PBEsol+DMFT run on Mn2GeBr6 [P-31c] finished: highest long-lived on-site d-electron moment in the paramagnetic (PM) phase = 4.870 μB, instantaneous d-shell moment (maximum over sites) = 4.883 μB
SevenNet-l3i5 (machine-learned potential) run on Ce2Co2SnGeH2 [P4mm] finished: c44 = 27.23 GPa, νH = 0.349, longitudinal wave speed cL in a polycrystal = 3.957 km/s, polycrystalline transverse sound velocity = 1.906 km/s, ΘD (elastic) = 253.5 K
DD-r²SCANH run on AlGaS₂Se [Cmc2₁, No. 36], -0.8% biaxial strain in the (010) plane finished: calculated band gap = 3.67 eV
revTPSS run on InAl₂NAs₂ [P3m1, No. 156] finished: DOS near EF (about ±0.4 eV) = 0.133 states/eV per atom